Calculated properties

oxygen vacancy in amorphous In–Ga–O (In:Ga = 2:1), averaged across samples | r2SCAN + transition-state theory (remark: a learned potential made the glass; not checked against measurements) | activation energy of the defect's diffusivity (charge +2, 100 to 400 °C): 1.24 eV
O-site vacancy in amorphous quaternary In–Ga–Zn–O, In:Ga:Zn = 2:1:3, 162-atom supercell, sample 5 | r2SCAN + transition-state theory (remark: a learned potential made the glass; not checked against measurements) | activation energy of the defect's diffusivity (charge +2, 100 to 400 °C): 1.44 eV | log10 of the diffusivity's Arrhenius prefactor in cm²/s (charge +2, 100 to 400 °C): -1.6
O-site vacancy in amorphous quaternary In–Ga–Zn–O, In:Ga:Zn = 1:3:2, 168-atom supercell, sample 2 | r2SCAN + transition-state theory (remark: a learned potential made the glass; not checked against measurements) | activation energy of the defect's diffusivity (charge +2, 100 to 400 °C): 1.85 eV | log10 of the diffusivity's Arrhenius prefactor in cm²/s (charge +2, 100 to 400 °C): -1.0
hydrogen interstitial (H_i) in amorphous In-Ga oxide with In:Ga = 1:2, 180-atom supercell, sample 6 | HSE06 (relaxed in HSE06) + transition-state theory with r2SCAN prefactors (remark: a learned potential made the glass; the activation energy is too high, to judge by measurements) | activation energy of the defect's diffusivity (charge +1, 100 to 400 °C): 1.16 eV | log10 of the diffusivity's Arrhenius prefactor in cm²/s (charge +1, 100 to 400 °C): -1.7
H interstitial in low-density amorphous InGaZnO₄ (5.53 g/cm³), 168-atom supercell, sample 5 | HSE06 (relaxed in HSE06) + transition-state theory with r2SCAN prefactors (remark: a learned potential made the glass; the activation energy is too high, to judge by measurements) | activation energy of the defect's diffusivity (charge +1, 100 to 400 °C): 1.46 eV | log10 of the diffusivity's Arrhenius prefactor in cm²/s (charge +1, 100 to 400 °C): -1.7
H interstitial in amorphous In-Ga-Zn-O (In:Ga:Zn = 3:1:1), 168-atom supercell, sample 2 | r2SCAN + transition-state theory (remark: a learned potential made the glass; the activation energy is too high, to judge by measurements) | activation energy of the defect's diffusivity (charge +1, 100 to 400 °C): 1.21 eV | log10 of the diffusivity's Arrhenius prefactor in cm²/s (charge +1, 100 to 400 °C): -1.7
oxygen vacancy in amorphous In–Ga–O (In:Ga = 3:1), 180-atom supercell, sample 4 | DD-PBE0 + transition-state theory with r2SCAN prefactors (remark: a learned potential made the glass; not checked against measurements; the highest saddle's energy is only estimated; corrected for the glass's own relaxation; a lower path may be missing) | activation energy of the defect's diffusivity (charge +2, 100 to 400 °C): 1.10 eV | log10 of the diffusivity's Arrhenius prefactor in cm²/s (charge +2, 100 to 400 °C): -2.0
H interstitial in amorphous In-Ga-Zn-O (In:Ga:Zn = 2:1:2), 161-atom supercell, sample 4 | HSE06 (relaxed in HSE06) + transition-state theory with r2SCAN prefactors (remark: a learned potential made the glass; the activation energy is too high, to judge by measurements; corrected for the glass's own relaxation) | activation energy of the defect's diffusivity (charge +1, 100 to 400 °C): 1.17 eV | log10 of the diffusivity's Arrhenius prefactor in cm²/s (charge +1, 100 to 400 °C): -1.7
hydrogen interstitial (H_i) in amorphous Ga-Zn oxide with Ga:Zn = 1:1, 162-atom supercell, sample 3 | HISS + transition-state theory with r2SCAN prefactors (remark: a learned potential made the glass; the activation energy is too high, to judge by measurements) | activation energy of the defect's diffusivity (charge +1, 100 to 400 °C): 1.43 eV | log10 of the diffusivity's Arrhenius prefactor in cm²/s (charge +1, 100 to 400 °C): -0.2
hydrogen interstitial (H_i) in amorphous In-Ga oxide with In:Ga = 1:5, 180-atom supercell, sample 1 | HSE06 + transition-state theory with r2SCAN prefactors (remark: a learned potential made the glass; the activation energy is too high, to judge by measurements) | activation energy of the defect's diffusivity (charge +1, 100 to 400 °C): 1.42 eV | log10 of the diffusivity's Arrhenius prefactor in cm²/s (charge +1, 100 to 400 °C): -1.3
O-site vacancy in amorphous quaternary In–Ga–Zn–O, In:Ga:Zn = 2:1:1, 171-atom supercell, sample 4 | HISS + transition-state theory with r2SCAN prefactors (remark: a learned potential made the glass; not checked against measurements; the highest saddle's energy is only estimated; corrected for the glass's own relaxation) | activation energy of the defect's diffusivity (charge +2, 100 to 400 °C): 1.06 eV | log10 of the diffusivity's Arrhenius prefactor in cm²/s (charge +2, 100 to 400 °C): -2.0
H at an interstitial site in a-Ga₂O₃, 180-atom supercell, sample 3 | HISS + transition-state theory with r2SCAN prefactors (remark: a learned potential made the glass; the activation energy is too high, to judge by measurements) | activation energy of the defect's diffusivity (charge +1, 100 to 400 °C): 1.37 eV | log10 of the diffusivity's Arrhenius prefactor in cm²/s (charge +1, 100 to 400 °C): -1.4
H interstitial in amorphous In-Ga-Zn-O (In:Ga:Zn = 4:1:1), 174-atom supercell, sample 7 | HISS + transition-state theory with r2SCAN prefactors (remark: a learned potential made the glass; the activation energy is too high, to judge by measurements; corrected for the glass's own relaxation) | activation energy of the defect's diffusivity (charge +1, 100 to 400 °C): 1.15 eV | log10 of the diffusivity's Arrhenius prefactor in cm²/s (charge +1, 100 to 400 °C): -1.0
an O vacancy in amorphous In-Ga-Zn oxide (In:Ga:Zn = 2:3:1), mean over samples | DD-PBE0 + transition-state theory with r2SCAN prefactors (remark: a learned potential made the glass; not checked against measurements) | activation energy of the defect's diffusivity (charge +2, 100 to 400 °C): 1.53 eV
interstitial H in amorphous Ga-Zn oxide (Ga:Zn = 1:2), 156-atom sample no. 6 | DD-PBE0 + transition-state theory with r2SCAN prefactors (remark: a learned potential made the glass; the activation energy is too high, to judge by measurements; a lower path may be missing) | activation energy of the defect's diffusivity (charge +1, 100 to 400 °C): 1.25 eV | log10 of the diffusivity's Arrhenius prefactor in cm²/s (charge +1, 100 to 400 °C): -0.6
hydrogen interstitial (H_i) in amorphous In-Zn oxide with In:Zn = 1:1, 162-atom supercell, sample 2 | DD-PBE0 + transition-state theory with r2SCAN prefactors (remark: a learned potential made the glass; the activation energy is too high, to judge by measurements) | activation energy of the defect's diffusivity (charge +1, 100 to 400 °C): 1.11 eV | log10 of the diffusivity's Arrhenius prefactor in cm²/s (charge +1, 100 to 400 °C): -2.2
an O vacancy in amorphous In-Ga oxide (In:Ga = 1:1), 180-atom sample no. 1 | HISS + transition-state theory with r2SCAN prefactors (remark: a learned potential made the glass; not checked against measurements; the highest saddle's energy is only estimated) | activation energy of the defect's diffusivity (charge +2, 100 to 400 °C): 1.79 eV | log10 of the diffusivity's Arrhenius prefactor in cm²/s (charge +2, 100 to 400 °C): -1.6
O-site vacancy in amorphous quaternary In–Ga–Zn–O, In:Ga:Zn = 1:4:1, 174-atom supercell, sample 3 | HSE06 (relaxed in HSE06) + transition-state theory with r2SCAN prefactors (remark: a learned potential made the glass; not checked against measurements) | activation energy of the defect's diffusivity (charge +2, 100 to 400 °C): 1.54 eV | log10 of the diffusivity's Arrhenius prefactor in cm²/s (charge +2, 100 to 400 °C): -0.6
O-site vacancy in amorphous quaternary In–Ga–Zn–O, In:Ga:Zn = 1:3:6, averaged across samples | HSE06 + transition-state theory with r2SCAN prefactors (remark: a learned potential made the glass; not checked against measurements) | activation energy of the defect's diffusivity (charge +2, 100 to 400 °C): 1.50 eV
hydrogen interstitial (H_i) in amorphous In-Zn oxide with In:Zn = 1:2, 156-atom supercell, sample 7 | r2SCAN + transition-state theory (remark: a learned potential made the glass; the activation energy is too high, to judge by measurements; a lower path may be missing) | activation energy of the defect's diffusivity (charge +1, 100 to 400 °C): 1.19 eV | log10 of the diffusivity's Arrhenius prefactor in cm²/s (charge +1, 100 to 400 °C): -1.1
H interstitial in amorphous In-Ga-Zn-O (In:Ga:Zn = 5:1:3), 168-atom supercell, sample 2 | HSE06 (relaxed in HSE06) + transition-state theory with r2SCAN prefactors (remark: a learned potential made the glass; the activation energy is too high, to judge by measurements) | activation energy of the defect's diffusivity (charge +1, 100 to 400 °C): 1.63 eV | log10 of the diffusivity's Arrhenius prefactor in cm²/s (charge +1, 100 to 400 °C): -0.2
oxygen vacancy in amorphous Ga–Zn–O (Ga:Zn = 2:1), 168-atom supercell, sample 4 | r2SCAN + transition-state theory (remark: a learned potential made the glass; not checked against measurements) | activation energy of the defect's diffusivity (charge +2, 100 to 400 °C): 1.38 eV | log10 of the diffusivity's Arrhenius prefactor in cm²/s (charge +2, 100 to 400 °C): -1.7
hydrogen interstitial (H_i) in amorphous In-Zn oxide with In:Zn = 2:1, 168-atom supercell, sample 2 | HISS + transition-state theory with r2SCAN prefactors (remark: a learned potential made the glass; the activation energy is too high, to judge by measurements) | activation energy of the defect's diffusivity (charge +1, 100 to 400 °C): 1.45 eV | log10 of the diffusivity's Arrhenius prefactor in cm²/s (charge +1, 100 to 400 °C): -0.4
hydrogen interstitial (H_i) in amorphous In-Zn oxide with In:Zn = 1:3, 153-atom supercell, sample 2 | HSE06 (relaxed in HSE06) + transition-state theory with r2SCAN prefactors (remark: a learned potential made the glass; the activation energy is too high, to judge by measurements) | activation energy of the defect's diffusivity (charge +1, 100 to 400 °C): 1.51 eV | log10 of the diffusivity's Arrhenius prefactor in cm²/s (charge +1, 100 to 400 °C): -0.4